When La2NHTe (space group I-4m2, #119) is calculated with r²SCAN, the nearest neighbours (La–H) is 2.40 Å, the nearest neighbours (La–N) is 2.40 Å and the nearest neighbours (La–Te) is 3.53 Å.

We ran r²SCAN on NaTiGe(PO4)3 (space group R-3, #148) and found that its formation energy is -2.49 eV per atom.

When CaMnFeP2 (space group I-4m2, #119) is calculated with r2SCAN + SOC, the spin magnetisation is 0.14 T.

When CuZn4 (space group Cm, #8) is calculated with r²SCAN, the colour CIELAB (L*) is 84, the colour CIELAB (a*) is 8, the colour CIELAB (b*) is 0.00 and the colour CIELAB (C*) is 8.

We ran r2SCAN+rVV10 on RbCeCdS3 (space group Cmcm, #63) and found that its energy above hull is 29 meV/atom, its cohesive energy is 4.27 eV/atom and its density is 4.24 g/cm³.

When Fe3AuAl4 (space group P4/mmm, #123) is calculated with r²SCAN, the interband ε2 (3 eV) is 11 and the interband ε2 (5 eV) is 10.

We ran r²SCAN on LaPtGa (space group P63/mmc, #194) and found that its wavelength (dip in reflectance) is 480 nm and its reflectance (dip in reflectance) is 33 %.

When CsTc3Se4Br2 (space group P21/c) is calculated with r2SCAN+rVV10, the mean Bader charge (Cs) is 0.85 e, the mean Bader charge (Tc) is 0.72 e, the mean Bader charge (Se) is -0.47 e and the mean Bader charge (Br) is -0.57 e.